We ran PBEsol on Sc(Ti) in C4 Si3 Ti1 in P4̄m2 (sublattice concentration 1/4) and found that its substitutional energy is 1.17 eV.
When Sb substituting for Se in ZrSe2 in P-3m1 (under +0.75% of biaxial strain in the (0001) plane, 1 in 18) is calculated with PBE+D3(BJ) (remark: doubtful), the substitutional energy is 2.24 eV.
When Zn(Ga) (site 2 of 3) in Ga3 N8 Nb3 in Pm (sublattice concentration 1/6) is calculated with PBE, the substitutional energy is 1.96 eV.
We ran PBEsol on As(Ge) (site 3 of 6) in Ge6 Si1 in C2/m (sublattice concentration 1/36) (remark: doubtful: it includes the strain energy of another functional's geometry) and found that its substitutional energy is 0.51 eV.
We ran PBE on Sb(Te) in Pb3 S1 Se1 Te1 in P3m1 (sublattice concentration 1/4) (remark: doubtful) and found that its substitutional energy is 1.47 eV.
We ran LAK on N(C) in C1 Si5 in I4̄m2 (sublattice concentration 1/5) (remark: doubtful: it includes the strain energy of another functional's geometry) and found that its substitutional energy is 0.10 eV.
We ran r2SCAN on Sb(Ti) in rhombohedral BTO (sublattice concentration 1/7) (remark: doubtful: it includes the strain energy of another functional's geometry) and found that its substitutional energy is 6.10 eV.
We ran PET-OMAD-S (machine-learned potential) on I substituting for Te (site 2 of 3) in Cd2Zn4S3Te3 in Cm (1 in 9) and found that its substitutional energy is 0.05 eV.
When W(Mo) in molybdenum(VI) oxide-II in P2₁/m (sublattice concentration 1/8) is calculated with rev-vdW-DF2, the substitutional energy is -0.50 eV.
When N(O) (site 5 of 7) in Mn3 Na2 O7 in P1̄ (sublattice concentration 1/14) is calculated with r2SCAN (remark: doubtful: it includes the strain energy of another functional's geometry), the substitutional energy is 4.24 eV.
When Ga(Mo) in C2 Mo1 Si1 in P4̄m2 (sublattice concentration 1/8) is calculated with PET-OMat-S (machine-learned potential), the substitutional energy is -0.91 eV.
We ran PBEsol on La(Sr) in Pd5 Sr1 in P6/mmm (sublattice concentration 1/6) and found that its substitutional energy is -1.31 eV.